First-principles data

V5IrSi2 [Pm] by r²SCAN -> formation energy per atom -0.6 eV per atom